Simulation summary

When an In vacancy near the interface of HfO2 on In-terminated InAs(001) (3.5 Å into the InAs from interface 2, the lower cation-terminated (001) face of InAs against HfO2, at a site bonded to 4 As) is calculated with r2SCAN meta-GGA (remark: one site in one model; shallow levels aren't counted; the defect moves or rebonds away from this site), the stable charge state for E_F from E_V to E_C in InAs is 1 e.